DFT results

We ran r²SCAN+rVV10 on a surface Ir atom (bonded to 9 Ir, and to In of the adsorbate; level with the adsorbate-free surface's top heavy atom; one of 3 alike) beside reacted InMe3 (split into CH3In (on Ir) and 2 × CH3 (on Ir)) on bare (111)-oriented iridium surface (coverage 0.98 per nm²) (remark: other products may be lower) and found that its shortest Ir–Ir bond length is 2.66 angstrom, its d_max(Ir–Ir) is 2.78 angstrom and its substrate–adsorbate bond distance d(Ir–In) is 2.72 angstrom.